When a Ga atom (bonded to 4 O; 3.90 Å from the defect) at interstitial H (charge -1; as H on metal; nearest metals Ga at 1.6 Å, Zn at 2.1 Å, Zn at 2.8 Å, Ga at 2.9 Å and Zn at 3.5 Å) in gallium zinc oxide (amorphous, 2 Ga per 1 Zn) is calculated with HSE06 on r2SCAN geometries (remark: such values missed their lab check; a learned potential made the glass; usually not the lowest form at this charge; includes a lasting rearrangement of the glass), the ⁷¹Ga quadrupolar coupling constant C_Q is 34.3 MHz.